With PBE, for the best-conducting or the mean polarisation, we obtain for Pb2Pd (No. 225) (wavelength: 633, thickness: 10) a lowest plasmon excitation energy (polarization-averaged or polarized along the best-conducting direction) of 11.50 eV.
With r2SCAN, for the best-conducting or the mean polarisation, we obtain for SrCaCu2 (P63mc) a lowest plasmon excitation energy (polarization-averaged or polarized along the best-conducting direction) of 7.98 eV.
Calculations on Pt3Ti4 (No. 123) (wavelength: 633, thickness: 10) with PBEsol, for the best-conducting or the mean polarisation yield a lowest plasmon excitation energy (polarization-averaged or polarized along the best-conducting direction) of 12.10 eV.
Calculations on SnNa3Sb2 (No. 65) with r2SCAN+rVV10, for the best-conducting or the mean polarisation yield a lowest plasmon excitation energy (polarization-averaged or polarized along the best-conducting direction) of 3.46 eV.
With r2SCAN, for the best-conducting or the mean polarisation, we obtain for TaHgS2 (No. 39) (wavelength: 1100, thickness: 10) a lowest plasmon excitation energy (polarization-averaged or polarized along the best-conducting direction) of 2.08 eV.
With r2SCAN, for the best-conducting or the mean polarisation, we obtain for Sc4Se5 (I4/m) a lowest plasmon excitation energy (polarization-averaged or polarized along the best-conducting direction) of 1.49 eV.
With r2SCAN, for the best-conducting or the mean polarisation, we obtain for Ga5Pt3Si (No. 156) (remark: above a zero of ε1 at 2.71 eV that is too damped to count) a lowest plasmon excitation energy (polarization-averaged or polarized along the best-conducting direction) of 16.31 eV.
Calculations on Ta3AgS6 (No. 189) with r2SCAN, for the best-conducting or the mean polarisation yield a lowest plasmon excitation energy (polarization-averaged or polarized along the best-conducting direction) of 1.04 eV.
Calculations on Cu3NiY4Si4 (No. 187) with r2SCAN, for the best-conducting or the mean polarisation (remark: above a zero of ε1 at 0.42 eV that is too damped to count) yield a lowest plasmon excitation energy (polarization-averaged or polarized along the best-conducting direction) of 15.17 eV.
Calculations on MgCu3S8 (No. 148) with r2SCAN, for the best-conducting or the mean polarisation yield a lowest plasmon excitation energy (polarization-averaged or polarized along the best-conducting direction) of 1.68 eV.
Calculations on Nb2Se (No. 129) with r2SCAN, for the best-conducting or the mean polarisation (remark: above a zero of ε1 at 0.82 eV that is too damped to count) yield a lowest plasmon excitation energy (polarization-averaged or polarized along the best-conducting direction) of 21.21 eV.
With r2SCAN, for the best-conducting or the mean polarisation, we obtain for PtLaP (No. 194) (wavelength: 633, thickness: 10) a lowest plasmon excitation energy (polarization-averaged or polarized along the best-conducting direction) of 14.50 eV.